DFT results

Y2Ni2Ga [Immm], (100) face, thickness t = 6.2 Å; PBEsol; surface energy per unit area 1.5 J/m2
Mg2Cd3STe4 [R3m], (11-20) face, thickness t = 6.7 Å; TM (remark: doubtful: it includes the strain energy of another functional's geometry); surface energy per unit area 0.3 J/m2
CuZnOS [P3m1], (11-20) face, thickness t = 10.0 Å; r²SCAN (remark: doubtful: it includes the strain energy of another functional's geometry); surface energy per unit area 0.6 J/m2
V3Mn2Co [P4/mmm], (110) face, thickness t = 4.0 Å; SevenNet-0 (machine-learned potential); surface energy per unit area 2.5 J/m2